DFT results

Task: estimate the PET-MAD-S 1.6+D3(BJ) (machine-learned potential) result for ordered Hf0.6Zr0.4S2 (space group C2/m, monoclinic).
Answer: lowest zone-center optical phonon frequency (negative if imaginary) 48.11 cm^-1

Q: What does PET-OMat-S (machine-learned potential) give for Ta2HfC3 (space group P-3m1, trigonal)?
A: The lowest zone-center optical phonon frequency (negative if imaginary) is 102.1 cm^-1.

Q: What does PET-OMat-S+D3(BJ) (machine-learned potential) give for SnHfS2Se2 (space group Pm, monoclinic)?
A: The lowest zone-center optical phonon frequency (negative if imaginary) is 46.86 cm^-1.

Task: estimate the DFT-PBE result for TiSiO4 (space group Cmmm) (remark: doubtful).
Answer: lowest zone-center optical phonon frequency (negative if imaginary) 25.82 cm^-1, mean electronic dielectric constant ε_∞ 5.748 and isotropically averaged refractive index n(λ → ∞) 2.398

Q: What does DFT-PBE give for ordered In0.5Ga0.5Sb (space group P3m1, trigonal)?
A: The lowest zone-center optical phonon frequency (negative if imaginary) is 32.78 cm^-1.

Q: What does MACE-MPA-0 (machine-learned potential) give for ordered WGe0.5Si1.5 (space group P4mm, tetragonal)?
A: The lowest zone-center optical phonon frequency (negative if imaginary) is 110.3 cm^-1.

Q: What does PET-MAD-S 1.6+D3(BJ) (machine-learned potential) give for VAlC2 (space group R3m, rhombohedral)?
A: The lowest zone-center optical phonon frequency (negative if imaginary) is 197.8 cm^-1.

Q: What does DFT-PBEsol give for CuCoGeSi (space group Pmc21, orthorhombic)?
A: The lowest zone-center optical phonon frequency (negative if imaginary) is 124.7 cm^-1.